Simulation summary

low quartz (SiO2), interstitial iridium, charge 0, spin 1/2, about C1 symmetry, nucleus: Ir with 2 O at 1.97 to 2.11 Å and 1 Si at 2.25 Å, part of the defect and with the most spin | PBEsol on HSE06 geometries (remark: transition-metal guests' couplings missed their lab check; much of the isotropic part may be the PAW potential's error; the PAW potential made test molecules' isotropic parts too large; the orbital term is left out, and may be large; the isotropic part lacks core polarization) | isotropic ¹⁹³Ir hyperfine coupling a 352 MHz